Calculated properties

crystal & space group & case & theory & remark & result \\
\hline
layered Ruddlesden-Popper perovskite Sr₃Zr₂O₇ & - & stress-free, space group Cmc21, the ideal Ruddlesden-Popper cell's axes a ≤ b, single domain at 0 K and fixed strain & LDA & not checked against measurements & static permittivity along a 29.3; static permittivity along b 29.3; static permittivity along c 18.0 \\
Si₃N₄ on polar-face Al₀.₂₅Ga₀.₇₅N & - & model's only Ga atom bonded to three N and one H in the Al0.25Ga0.75N in a stack & PBEsol on HSE06 geometries & atoms' shifts narrowly missed their lab check; one small model of the interface & initial-state Ga 2p binding-energy shift (relative to the mean line inside the Al0.25Ga0.75N) -0.03 eV \\
single Pt atom adsorbed on clean MgO(100) & - & adsorption only, no surface reaction & PBEsol & the same calculation in r2SCAN+rVV10 missed its lab check; the program warned about an electronic state & binding energy against the free atom (positive if bound) 2.89 eV \\
m-hafnia & - & (Nᵢ–Ti_Hf) defect complex, charge +3, C1 symmetry, local vibrational mode: the highest of 2 & r2SCAN & its lab check passed, but had no case like this; the structure may be metastable in r2SCAN & isotope shift of the harmonic wavenumber (¹⁵N in place of ¹⁴N at the defect's N) -23.5 cm-1 \\
a free-standing (0001) film of 6 cation layers cut from wurtzite (P63mc) AlN & - & 2×2 cell, with 4 × (NH2⁻ added on the positive face and H⁺ added on the negative face) per 33 Å² cell & r²SCAN+rVV10 & not checked against measurements & mean bond length of N bound to 4 cations (at the polarization's positive face) 1.89 Å; mean Bader charge of N bound to 4 cations (at the polarization's positive face) -2.40 e; mean bond length of NH2 bound to 1 cation (at the polarization's positive face) 1.84 Å; mean Bader charge of NH2 bound to 1 cation (at the polarization's positive face) -0.67 e \\
cubic AlIr & Pm-3m & Ir on Al's site paired with one Al vacancy & r2SCAN & not checked against measurements; an unusually small prefactor, for which the harmonic approximation is untested & Vineyard attempt frequency 0.092 THz \\
zinc-blende aluminum arsenide & F-43m & (Hᵢ–V_As) defect complex, ground-state structure at each charge state q & DD-r²SCAN & not checked against measurements & relaxation volume (charge 0) -16.7 Å³; slope of the formation energy with tensile biaxial strain in the (001) plane (charge 0, minimum over orientations) 3 meV/%; slope of the formation energy with tensile biaxial strain in the (001) plane (charge 0, maximum over orientations) 250 meV/%; slope of the formation energy with tensile strain under uniaxial stress along [110] (charge 0, minimum over orientations) 1 meV/%; slope of the formation energy with tensile strain under uniaxial stress along [110] (charge 0, maximum over orientations) 133 meV/% \\
aqueous H₂O₂ oxidation of the Si–H bond in the SiGe model cluster Si(GeH₃)₂(SiH₃)–H & - & 3 additional explicit water molecules, 1 M etchant, stepwise oxidation & LC-ωPBE-D3(BJ)/SMD//B3LYP-D4 & this method missed its lab check; the change with temperature is unreliable & log10 of the Eyring rate per bond in s⁻¹ (80 °C, 1 mol/L of etchant) -13.0 \\
an α-In2Se3-type monolayer of In2Se3 & - & at +1% biaxial strain, in a form with sixfold metals and the middle anion moved towards a lower metal, on the polar form's lattice & PBEsol & not checked against measurements & energy relative to the polar form 27.17 meV per 5-atom cell \\
cod adsorbed on Pt(111) & - & cod: 1,5-cyclooctadiene & RPBE//rev-vdW-DF2 & the same calculation in rev-vdW-DF2 missed its lab check & adsorption energy (negative if bound) -0.17 eV; formation energy (against CH4(g) and H2(g)) 9.12 eV \\
amorphous In-Ga-Zn oxide (In:Ga:Zn = 2:1:2) & - & O atom (neighbours Zn at 1.98 Å (which has 4 O), Zn at 2.03 Å (4 O), In at 2.18 Å (6 O), In at 2.23 Å (6 O)), defect-free, quenched sample 2, 1 eV broadening, energy scale calibrated to ZnO's measured peak & r²SCAN with a full core hole & such values missed their lab check; a learned potential made the glass & onset of the O K-edge absorption (where the cross-section reaches 0.25 Mb) 531.83 eV; centroid of the O K-edge absorption (over 528 to 548 eV) 538.37 eV; peak energy of the O K-edge absorption (1st of 2 peaks) 533.9 eV; peak energy of the O K-edge absorption (2nd of 2 peaks) 537.1 eV \\
(CH₃)₃CN adlayer on the Mo(111) surface & - & slab cell with a surface area of 1.55 nm² & RPBE//rev-vdW-DF2 & not checked against measurements; a forced packing, past saturation & mean formation energy per adsorbate (5.8 per nm², against CH4(g), NH3(g) and H2(g)) 5.80 eV \\
amorphous ternary oxide containing indium and zinc in a mole ratio of 1 to 3 & - & Zn atom (neighbours O at 2.01, 2.02, 2.02 and 2.11 Å; H at 1.80 Å; nearest metal Zn at 2.77 Å; 1.8 Å from the defect) at interstitial H (charge 0; as H on metal; nearest metals Zn at 1.8 Å, Zn at 1.8 Å, Zn at 2.4 Å, Zn at 3.0 Å and Zn at 3.1 Å) & r2SCAN & a learned potential made the glass; the structure isn't a minimum in HSE06; the isotropic part lacks core polarization; this form is never the stable one in HSE06 & isotropic ⁶⁷Zn hyperfine coupling -15.3 MHz; principal ⁶⁷Zn hyperfine value (smallest in size) -2.0 MHz; principal ⁶⁷Zn hyperfine value (middle in size) -17.0 MHz; principal ⁶⁷Zn hyperfine value (largest in size) -26.8 MHz \\
interstitial F in amorphous In2O3 & - & Fermi level at the conduction band minimum, against ½F2 & HSE06 & a learned potential made the glass; not checked against measurements & standard deviation over sites of the formation energy (charge -1) 0.31 eV \\
amorphous ternary oxide containing gallium and zinc in a mole ratio of 2 to 1 & - & O atom (of a hydroxyl; neighbours Ga at 1.90 Å (which has 4 O), Zn at 1.99 Å (4 O), Zn at 2.19 Å (4 O); H at 1.005 Å; 1.01 Å from the defect) at interstitial H (charge -1; as a hydroxyl; nearest metals Ga at 2.4 Å, Zn at 2.4 Å, Ga at 2.7 Å, Ga at 2.9 Å and Ga at 2.9 Å) & LAK ΔSCF on r²SCAN geometries & a learned potential made the glass; metals trap two of the electrons, and in HSE06 such forms are almost never as stable as charge +1; includes a lasting rearrangement of the glass; without the cell's charged background, about 0.2 eV higher per unit of positive charge & core-level O 1s binding-energy shift (relative to its element's mean in the defect-free film) 1.64 eV \\
gas-phase dissociative ionization e⁻ + Mo(CO)4(CNMe) → Mo(CO)4 + CNMe⁺ + 2 e⁻ & - & CNMe: methyl isocyanide & ωB97M-V//ωB97X-D3(BJ) & not checked against measurements & thermochemical threshold energy at 0 K 13.13 eV \\
5-atom Ni cluster on the bare (001) surface of tetragonal, β-Mo₂N-type W₂N & - & lowest total energy among the structures sampled, no cluster-surface reaction & RPBE & the same calculation in r2SCAN+rVV10 missed its lab check; rests on an intact structure that is metastable against reacting with the surface; the surface is metastable, as it has a lower form & binding energy per atom against isolated adatoms (positive if bound) 0.09 eV; energy to detach one atom as an isolated adatom 0.57 eV; energy per atom relative to the bulk metal 0.13 eV; binding energy per atom against free atoms (positive if bound) 4.00 eV; energy to split into adsorbed clusters of 3 and 2 atoms 1.00 eV \\
zinc-blende indium phosphide & F-43m & Alᵢ defect, using elemental reference phases for the atomic chemical potentials & r²SCAN+rVV10 with HSE06 band edges & a lower state may be missing; an unsure finite-size correction; not checked against measurements & formation energy with Fermi level in mid gap 1.81 eV; most stable charge with Fermi level in mid gap 3 e \\
gaseous Co(SiH3)(CO)2 & - & name: dicarbonyl(silyl)cobalt & ωB97M-V//ωB97X-D3(BJ) & - & Co 3d share of the extra electron's orbital in the relaxed anion 34 %; C 2p share of the extra electron's orbital in the relaxed anion 29 %; O 2p share of the extra electron's orbital in the relaxed anion 15 %; Si 3p share of the extra electron's orbital in the relaxed anion 9 %; share of the extra electron's orbital in the relaxed anion that lies outside the free atoms' occupied shells 5 %; root-mean-square radius of the extra electron's orbital in the relaxed anion 1.9 Å \\
neutral Li atom interacting with a neutral Sc atom in vacuum & - & lowest state found, impact parameter b = 0, vs. E_cm & scalar-relativistic MP2 & not checked against measurements & distance of closest approach (at 1 eV) 2.032 Å; distance of closest approach (at 3 eV) 1.583 Å; distance of closest approach (at 10 eV) 1.194 Å; distance of closest approach (at 30 eV) 0.925 Å; distance of closest approach (at 100 eV) 0.635 Å; distance of closest approach (at 300 eV) 0.4192 Å \\
supported cluster of 5 nickel atoms on bare β-Si₃N₄(0001) & - & energetically preferred flat adsorption geometry & r²SCAN+rVV10 & the surface is metastable, as it has a lower form & shortest Ni-Ni distance within the cluster 2.38 Å; shortest distance to a surface N atom 1.89 Å; net Bader charge on the cluster 1.51 e; net Hirshfeld spin moment on the cluster 3.4 μB; adhesion energy against the free cluster frozen in this shape (positive if bound) 15.58 eV \\
amorphous multicomponent oxide with In, Ga and Zn cations in a mole ratio of 1:3:6 & - & Ga atom (bonded to 4 O; 2.34 Å from the defect) at interstitial H (charge -1; as H on metal; nearest metals Zn at 1.6 Å, Zn at 1.7 Å, Ga at 2.3 Å, Zn at 2.8 Å and In at 3.1 Å) & r2SCAN & such values missed their lab check; a learned potential made the glass; usually not the lowest form at this charge & quadrupole coupling C_Q of ⁷¹Ga -14.0 MHz; field-gradient asymmetry η 0.77 \\
gas-phase reaction SiH₂ClBr⁻ → SiHClBr + H⁻ & - & - & ωB97M-V//ωB97X-D3(BJ) & not checked against measurements & dissociation energy at 0 K 3.57 eV \\
hexagonal SiC (4H, P6₃mc) with 3.0×10²¹ Al atoms/cm³ occupying 6.25% of the Si positions & - & periodic supercell, dopant charge state q = 0, h site next to 4 C, undoped r2SCAN cell parameters, site point group 3m, SOC not included & TASK on r²SCAN geometries & not checked against measurements; another form is close in energy, and other methods may prefer it & shift on doping of the lowest level into which the conduction band edge splits 0.096 eV; spectral weight of the lowest level into which the conduction band edge splits 85 %; shift on doping of the second-lowest level into which the conduction band edge splits 0.391 eV; spectral weight of the second-lowest level into which the conduction band edge splits 10 % \\